C12H12AgCuN3O7 [P-1] | r2SCAN+rVV10 | mean Bader basin volume (Ag): 22.8 Å³ | mean Bader basin volume (Cu): 9.9 Å³ | mean Bader basin volume (C): 8.8 Å³ | mean Bader basin volume (O): 15.0 Å³ | mean Bader basin volume (N): 15.1 Å³ | mean Bader basin volume (H): 6.1 Å³
rhombohedral Cu6Pd12Pt [R-3] | DFT-r2SCAN | mean Bader basin volume (Pd): 15.1 Å³ | mean Bader basin volume (Pt): 16.5 Å³ | mean Bader basin volume (Cu): 11.3 Å³
hexagonal CeFI2 [P63/mmc] | r2SCAN+rVV10 | mean Bader basin volume (Ce): 19.4 Å³ | mean Bader basin volume (I): 45.1 Å³ | mean Bader basin volume (F): 12.2 Å³
Gd3PdAl3Ge2 [P-62m] | DFT-r2SCAN | mean Bader basin volume (Gd): 18.1 Å³ | mean Bader basin volume (Pd): 29.1 Å³ | mean Bader basin volume (Al): 13.8 Å³ | mean Bader basin volume (Ge): 28.7 Å³
monoclinic NiSe4V [Cm] | r2SCAN+rVV10 | mean Bader basin volume (Ni): 10.3 Å³ | mean Bader basin volume (V): 9.7 Å³ | mean Bader basin volume (Se): 24.6 Å³
hexagonal Al5W [P6322] | DFT-r2SCAN | mean Bader basin volume (W): 33.2 Å³ | mean Bader basin volume (Al): 11.5 Å³
tetragonal Al15Cu2La5Pt3 [I4mm] | DFT-r2SCAN | mean Bader basin volume (La): 22.5 Å³ | mean Bader basin volume (Pt): 36.0 Å³ | mean Bader basin volume (Cu): 25.8 Å³ | mean Bader basin volume (Al): 15.4 Å³
NiRh2ZnC [P4/mmm] | DFT-r2SCAN | mean Bader basin volume (Ni): 10.6 Å³ | mean Bader basin volume (Rh): 15.2 Å³ | mean Bader basin volume (Zn): 11.8 Å³ | mean Bader basin volume (C): 7.2 Å³
CaPd2Ag4 [I4/mmm] | DFT-r2SCAN | mean Bader basin volume (Ca): 13.7 Å³ | mean Bader basin volume (Pd): 18.6 Å³ | mean Bader basin volume (Ag): 19.6 Å³
tetragonal PtRuScY [P4mm] | DFT-r2SCAN | mean Bader basin volume (Y): 14.0 Å³ | mean Bader basin volume (Sc): 10.2 Å³ | mean Bader basin volume (Ru): 24.1 Å³ | mean Bader basin volume (Pt): 25.9 Å³
triclinic B7Li3O12 [P-1] | DFT-r2SCAN | mean Bader basin volume (Li): 3.3 Å³ | mean Bader basin volume (B): 1.4 Å³ | mean Bader basin volume (O): 15.3 Å³
orthorhombic zirconyl fluoride [Pca21] | r2SCAN+rVV10 | mean Bader basin volume (Zr): 9.9 Å³ | mean Bader basin volume (O): 12.0 Å³ | mean Bader basin volume (F): 13.6 Å³
tetragonal Pd4Pt15Ru [P4/mmm] | DFT-r2SCAN | mean Bader basin volume (Ru): 13.0 Å³ | mean Bader basin volume (Pd): 13.5 Å³ | mean Bader basin volume (Pt): 15.7 Å³
rhombohedral I6LiPb2Rb [R3] | r2SCAN+rVV10 | mean Bader basin volume (Rb): 29.3 Å³ | mean Bader basin volume (Li): 4.5 Å³ | mean Bader basin volume (Pb): 27.4 Å³ | mean Bader basin volume (I): 54.0 Å³
orthorhombic CrCs2NiS4 [Fddd] | r2SCAN+rVV10 | mean Bader basin volume (Cs): 36.4 Å³ | mean Bader basin volume (Ni): 12.6 Å³ | mean Bader basin volume (Cr): 9.9 Å³ | mean Bader basin volume (S): 30.7 Å³
rhombohedral Al3MoSc2 [R-3m] | DFT-r2SCAN | mean Bader basin volume (Sc): 12.4 Å³ | mean Bader basin volume (Mo): 30.6 Å³ | mean Bader basin volume (Al): 17.7 Å³
Zr4In5Al2 [P2/m] | DFT-r2SCAN | mean Bader basin volume (Zr): 17.7 Å³ | mean Bader basin volume (In): 25.0 Å³ | mean Bader basin volume (Al): 18.8 Å³
MgSn3Se4 [R-3m] | r2SCAN+rVV10 | mean Bader basin volume (Mg): 6.7 Å³ | mean Bader basin volume (Sn): 23.2 Å³ | mean Bader basin volume (Se): 31.8 Å³
orthorhombic As2CaCdSr [Cmc21] | r2SCAN+rVV10 | mean Bader basin volume (Sr): 20.8 Å³ | mean Bader basin volume (Ca): 14.1 Å³ | mean Bader basin volume (Cd): 22.4 Å³ | mean Bader basin volume (As): 37.1 Å³
triclinic Cr4F9O3 [P1] | r2SCAN+U | mean Bader basin volume (Cr): 7.0 Å³ | mean Bader basin volume (O): 13.2 Å³ | mean Bader basin volume (F): 12.6 Å³
triclinic C7H6BrN5 [P-1] | r2SCAN+rVV10 | mean Bader basin volume (C): 9.4 Å³ | mean Bader basin volume (H): 6.2 Å³ | mean Bader basin volume (N): 13.3 Å³ | mean Bader basin volume (Br): 35.3 Å³
Rb2BePo2 [Ibam] | r2SCAN+rVV10 | mean Bader basin volume (Rb): 31.6 Å³ | mean Bader basin volume (Be): 4.2 Å³ | mean Bader basin volume (Po): 61.2 Å³
rhombohedral INaNi2O6 [R3] | r2SCAN+U | mean Bader basin volume (Na): 7.3 Å³ | mean Bader basin volume (Ni): 9.3 Å³ | mean Bader basin volume (I): 8.6 Å³ | mean Bader basin volume (O): 12.8 Å³
hexagonal Se3SnTe [P63mc] | r2SCAN+rVV10 | mean Bader basin volume (Sn): 23.7 Å³ | mean Bader basin volume (Te): 23.3 Å³ | mean Bader basin volume (Se): 30.2 Å³
orthorhombic AlBa2Zn3 [Fmmm] | DFT-r2SCAN | mean Bader basin volume (Ba): 31.1 Å³ | mean Bader basin volume (Zn): 29.0 Å³ | mean Bader basin volume (Al): 27.3 Å³
monoclinic ordered Mg0.5Zn0.5Rh3 [C2/m] | DFT-r2SCAN | mean Bader basin volume (Mg): 4.8 Å³ | mean Bader basin volume (Rh): 15.9 Å³ | mean Bader basin volume (Zn): 10.4 Å³
orthorhombic indium tantalate [Cmmm] | DFT-r2SCAN | mean Bader basin volume (In): 11.3 Å³ | mean Bader basin volume (Ta): 9.2 Å³ | mean Bader basin volume (O): 13.4 Å³
tetragonal Ca4PbPo5 [I4/mmm] | r2SCAN+rVV10 | mean Bader basin volume (Ca): 15.5 Å³ | mean Bader basin volume (Pb): 28.2 Å³ | mean Bader basin volume (Po): 51.7 Å³
C9H12Br2CuN4O3 [P-1] | r2SCAN+rVV10 | mean Bader basin volume (Cu): 11.2 Å³ | mean Bader basin volume (C): 8.1 Å³ | mean Bader basin volume (O): 15.1 Å³ | mean Bader basin volume (N): 13.0 Å³ | mean Bader basin volume (H): 4.6 Å³ | mean Bader basin volume (Br): 39.9 Å³
tetragonal GeMg2Rh5Si2 [P4/mbm] | DFT-r2SCAN | mean Bader basin volume (Mg): 5.6 Å³ | mean Bader basin volume (Rh): 19.8 Å³ | mean Bader basin volume (Ge): 14.4 Å³ | mean Bader basin volume (Si): 10.5 Å³
orthorhombic BrClK4O [Cmcm] | r2SCAN+rVV10 | mean Bader basin volume (K): 22.1 Å³ | mean Bader basin volume (O): 19.3 Å³ | mean Bader basin volume (Br): 48.5 Å³ | mean Bader basin volume (Cl): 43.3 Å³
orthorhombic InPt2Sc [Cmcm] | DFT-r2SCAN | mean Bader basin volume (Sc): 10.1 Å³ | mean Bader basin volume (Pt): 23.3 Å³ | mean Bader basin volume (In): 17.8 Å³